Simulation summary

O-vacancy defect near the interface of an amorphous Al2O3 film on amorphous InGaZnO4, site in the amorphous Al2O3 film, 4.3 Å off interface 1, CN = 4 (Al) by HSE (remark: one site in one model; this method missed its lab check) -> isotropic Al-27 hyperfine coupling constant of the atom with the largest spin density, charge state +1 226.9 MHz
O-vacancy defect near the interface of an amorphous Al2O3 film on amorphous SiO2, site in the amorphous Al2O3 film, 2.1 Å off interface 2, CN = 3 (Al) by HSE (remark: one site in one model; this method missed its lab check) -> isotropic Al-27 hyperfine coupling constant of the atom with the largest spin density, charge state +1 543.7 MHz
O-vacancy defect near the interface of an amorphous ZrO2 film on amorphous Al2O3, site in the amorphous Al2O3 film, 3.0 Å off interface 1, CN = 3 (Al) by HSE (remark: one site in one model; this method missed its lab check) -> isotropic Al-27 hyperfine coupling constant of the atom with the largest spin density, charge state +1 905.3 MHz
O-vacancy defect near the interface of an amorphous Al2O3 film on amorphous InGa3Zn2O8, a-Al2O3 side, 0.4 Å from interface 2, local coordination 2 Al + 1 Ga + 1 In by HSE (remark: one site in one model; this method missed its lab check) -> isotropic Al-27 hyperfine coupling constant of the atom with the largest spin density, charge state +1 278.1 MHz
O vacancy near the interface of a-Al2O3 on In2O3(001) in the bixbyite (Ia-3) structure, site in the amorphous Al2O3 film, 5.2 Å off interface 1, CN = 3 (Al) by HSE (remark: one site in one model; the defect moves or rebonds away from this site; this method missed its lab check) -> isotropic Al-27 hyperfine coupling constant of the atom with the largest spin density, charge state +1 861.5 MHz
oxygen vacancy near the Al2O3/GaN(0001) interface, 3.2 Å into amorphous Al2O3 from interface 2 (N face, (000-1), of GaN), site bonded to 3 Al by HSE (remark: one site in one model; this method missed its lab check) -> isotropic Al-27 hyperfine coupling constant of the atom with the largest spin density, charge state +1 777.4 MHz
O-vacancy defect near the interface between Al2O3 and Si(001), Al2O3 on the top face of Si(001), site bonded to 3 Al in the amorphous Al2O3, 4.3 Å from interface 1 by HSE (remark: one site in one model; this method missed its lab check) -> isotropic Al-27 hyperfine coupling constant of the atom with the largest spin density, charge state +1 647.7 MHz
O-vacancy defect near the interface between Al2O3 and Ge(001), Al2O3 on the top face of Ge(001), site bonded to 3 Al in the amorphous Al2O3, 3.5 Å from interface 1 by HSE (remark: one site in one model; this method missed its lab check) -> isotropic Al-27 hyperfine coupling constant of the atom with the largest spin density, charge state +1 374.2 MHz
O-vacancy defect near the interface of an amorphous Al2O3 film on amorphous InGaZn4O7, site in the amorphous Al2O3 film, 2.1 Å off interface 2, CN = 3 (Al) by HSE (remark: one site in one model; this method missed its lab check) -> isotropic Al-27 hyperfine coupling constant of the atom with the largest spin density, charge state +1 347.0 MHz
oxygen vacancy near the Al2O3/Al0.25Ga0.75N(0001) interface, 3.0 Å into amorphous Al2O3 from interface 1 (Ga face, (0001), of Al0.25Ga0.75N), site bonded to 4 Al by HSE (remark: one site in one model; this method missed its lab check) -> isotropic Al-27 hyperfine coupling constant of the atom with the largest spin density, charge state +1 181.2 MHz
near-interfacial V_O center in the Al2O3 (amorphous)/β-Ga2O3(-201) stack, site in the amorphous Al2O3 film, 2.6 Å off interface 2, CN = 3 (Al) by HSE (remark: one site in one model; this method missed its lab check) -> isotropic Al-27 hyperfine coupling constant of the atom with the largest spin density, charge state +1 324.0 MHz